V_O with added N near the a-Al$_2$O$_3$/a-InGaZn$_4$O$_7$ interface, 0.2 Å into the a-InGaZn$_4$O$_7$ from interface 2 / r²SCAN (remark: one site in one model; a metastable level in HSE06; the glass itself may hold the carrier; includes a wider rearrangement of the stack; the same calculation in HSE06 missed its lab check) / thermodynamic transition level ε(+3/+2) relative to the valence band maximum of amorphous InGaZn$_4$O$_7$ 1.11 eV
zinc monoxide, Li–Li complex (Li$_{Zn}$–Li$_{Zn}$), charge -1, spin 1/2, about C1 symmetry, nucleus: Li with 3 O at 1.88 to 1.90 Å, part of the defect, 2.49 Å from the atom with the most spin / DD-PBE0 on HSE06 geometries / ⁷Li isotropic hyperfine coupling constant -3.01 MHz / anisotropic ⁷Li hyperfine constant b (A∥ = a + 2b) 2.18 MHz / ⁷Li quadrupole coupling constant (QCC) -0.38 MHz / spin-up minus spin-down electron count in the atom's Voronoi cell 0.008 electrons
amorphous In-Ga oxide (In:Ga = 3:1), metal with a share of the trapped electrons at an O vacancy holding one H (charge -1; with two electrons trapped on metals) / LAK ΔSCF on r2SCAN geometries (remark: not checked against measurements; a learned potential made the glass; without the cell's charged background, about 0.2 eV higher per unit of positive charge; most sites may ionize in a larger cell; some sites aren't minima in HSE06; some sites include a lasting rearrangement of the glass; most sites are probably less stable than at charge +1) / mean shift in In 3d core-electron binding energy (ΔCEBE) across the 3 sites whose first coordination shell is 3 O, measured from the In average in the defect-free film -0.40 eV / mean shift in In 3d core-electron binding energy (ΔCEBE) across the 14 sites whose first coordination shell is 4 O, measured from the In average in the defect-free film -0.57 eV / mean shift in In 3d core-electron binding energy (ΔCEBE) across the 6 sites whose first coordination shell is 5 O, measured from the In average in the defect-free film -0.44 eV
Ru(dmbd)(CO)$_3$/NH$_3$ thermal ALD process for Ru on Ru(10$\bar{1}$1), doses: 10 Pa for 2 s then 100 Pa for 10 s, with 5 s purges, dmbd: 2,3-dimethylbutadiene / a mean-field microkinetic model on rev-vdW-DF2 (worse than guessing on published processes) (remark: this model missed its lab check; the precursor already loosens a ligand as it lands; the model has no sink for the precursor's carbon, so any that stays limits growth; no growth of Ru, with solid C favoured; that may be false, as this functional puts deposition too far uphill) / net growth per cycle of ruthenium at a deposition temperature of 100 °C 0.00 atoms/nm² / net growth per cycle of ruthenium at a deposition temperature of 200 °C 0.00 atoms/nm² / net growth per cycle of ruthenium at a deposition temperature of 300 °C 0.00 atoms/nm²